Calculated properties

| formula | case | theory | remark | energy change on adsorption of the intact molecule (negative if bound) [eV] |
|---|---|---|---|---|
| amorphous SiO2 with 4.1 OH/nm² | MoO2Cl2 adsorbed on a full inhibitor layer of acetic acid (bound by AcOH + OH* → C2H3O2* + H2O; 3.4 per nm²), less one molecule per cell,, 1.45 nm² supercell | HSE06-D3(BJ)//r2SCAN+rVV10 | not checked against measurements; one patch of a glass that a learned potential made; the slab has a lower form | -0.86 |
| bare ruthenium(0001) | dichlorobis(cyclopentadienyl)hafnium adsorbed on a full inhibitor layer of bis(dimethylamino)dimethylsilane (bound by SiMe2(NMe2)2 → SiC6H17N2* + ½ H2; 1.9 per nm²), 1.57 nm² supercell | optB88-vdW//r2SCAN+rVV10 | not checked against measurements | -0.81 |